MACE-MPA-0 (machine-learned potential) gives a neutral native chlorine interstitial (Cl_i) in CdCl6InRb (No. 149) (27-atom cell, μi = μi(pure element)) a formation energy E_f of 0.41 eV. HSE12s gives CdHg4SSe4(010) surface (No. 44) (slab thickness = 8.6 Å) a calculated band-gap energy of 1.44 eV. r2SCAN gives the (101) surface of MgSc5Zn4 (P4/mmm) (9.7 Å film) a mean nearest-neighbour distance of 2.859 angstrom, a distance between the top and bottom atomic planes of the slab of 9.063 angstrom and a smallest interatomic separation of 2.752 angstrom. r2SCAN predicts that Ni2Si4Zr3(110) surface (No. 12) (slab thickness = 10.8 Å) has a D(E) averaged from about 0.2 eV below to about 0.2 eV above EF of 0.372 states/eV per atom. HSE06 predicts that CoCu4Ni(010) surface (No. 8) (slab thickness = 4.9 Å) has a magnetic moment of 0.47 μB per atom. PET-OMAD-S (machine-learned potential) predicts that Sn substituting for Ga in YCu3Ga2 (P6/mmm) (1 in 12) has a substitution energy E_sub of 0.68 eV. r2SCAN+D3(BJ)-ATM predicts that a neutral titanium antisite on the molybdenum site (Ti_Mo) (next to 8 Mo) in Mo5Ti2V (No. 139) (32 atoms per supercell) has a D(E) averaged from about 0.4 eV below to about 0.4 eV above EF of 1.090 states/eV per atom. HISS predicts that La2Pd4NiSb3 (P-4m2) has a D(E) averaged from about 0.4 eV below to about 0.4 eV above EF of 0.412 states/eV per atom. r2SCAN gives Ti4CrC2N3 (R3m) an a-axis lattice constant of 3.018 angstrom and a lattice parameter c of 36.60 angstrom. PET-MAD-S 1.6 (machine-learned potential) predicts that the (0001) surface of Bi2Se3 (R-3c) (9.7 Å film) has a surface energy σ of 0.33 J m-2. PBEsol predicts that a neutral vacant gold site (Va_Au) in AuBa2Si (No. 160) (28 atoms per supercell) has a D(E) averaged from about 0.4 eV below to about 0.4 eV above EF of 0.770 states/eV per atom. BLYP gives t-tellurium(0001) surface (slab thickness = 7.9 Å) (remark: doubtful: it includes the strain energy of another functional's geometry) a surface energy σ of 0.42 J m-2. HSE06 gives Fe2PdNi6 (C2/m) (remark: doubtful: it includes the strain energy of another functional's geometry) an E_f of -0.17 eV per atom. PBEsol predicts that S2Te2Y3(001) surface (No. 12) (slab thickness = 7.2 Å) has a work function of 4.26 eV. PET-OMat-S (machine-learned potential) predicts that a substitutional lithium impurity at the palladium site (Li_Pd) (next to 10 Pd and 2 Sn) in Pd5Sn (No. 155) (1 out of 20) has a substitution energy E_sub of -0.79 eV. r2SCAN gives a neutral vacant titanium site (Va_Ti) (next to 5 C and 1 N) in C2NNbTi2 (No. 107) (30-atom cell, μi = μi(pure element)) a formation energy E_f of 6.09 eV.